First-principles data

With r2SCAN+rVV10, we obtain for HCl on α-cristobalite SiO₂ (101) with 4.9 OCH₃ per square nanometre (coverage 0.61 per nm², intact) a surface deformation energy of 0.06 eV, an energy cost of distorting the adsorbate from its free geometry to its adsorbed geometry of 0.03 eV, an interaction energy of adsorbate and substrate frozen in their adsorbed geometries of -0.47 eV, a dispersion component of the adsorption energy from the nonlocal correlation functional of -0.10 eV, a zero-point energy change upon adsorption (ΔZPE) of 0.06 eV and a harmonic wavenumber of the highest-frequency adsorbate mode of 2381 1/cm. With r2SCAN+rVV10, we obtain for SiH3(NMe2) adsorbed on Si(100)-(2×1), with one Cl on each dimer atom (coverage 0.85 per nm², intact) a surface deformation energy of 0.00 eV, an energy cost of distorting the adsorbate from its free geometry to its adsorbed geometry of 0.00 eV, an interaction energy of adsorbate and substrate frozen in their adsorbed geometries of -0.31 eV and a dispersion component of the adsorption energy from the nonlocal correlation functional of -0.21 eV. Calculations on atomic Cl adsorbed on hydroxylated α-Al2O3(1-102), with 4.1 terminal OH and 4.1 bridging OH per nm² (coverage 0.82 per nm²) with r2SCAN+rVV10 yield a surface deformation energy of 0.53 eV, an interaction energy of adsorbate and substrate frozen in their adsorbed geometries of -1.96 eV, a dispersion component of the adsorption energy from the nonlocal correlation functional of -0.17 eV, a zero-point energy change upon adsorption (ΔZPE) of 0.03 eV and a harmonic wavenumber of the highest-frequency adsorbate mode of 206 1/cm. With r2SCAN+rVV10, we obtain for H₂Se on an a-HfO₂ surface with an OH density of 6.7 nm⁻² (coverage 0.84 per nm², intact) (remark: one small patch, and a learned potential made the glass) a surface deformation energy of 0.09 eV, an energy cost of distorting the adsorbate from its free geometry to its adsorbed geometry of 0.00 eV, an interaction energy of adsorbate and substrate frozen in their adsorbed geometries of -0.72 eV, a dispersion component of the adsorption energy from the nonlocal correlation functional of -0.25 eV, a zero-point energy change upon adsorption (ΔZPE) of 0.06 eV and a harmonic wavenumber of the highest-frequency adsorbate mode of 2396 1/cm.